## TlAuPuTe3 (Cmcm)
HSE results
remark: HSE06 closes the semilocal gap, though in our runs on magnetic salts it nearly always widened so narrow a gap, so its electrons may have settled in another state
calculated band gap E_g: 0.00 eV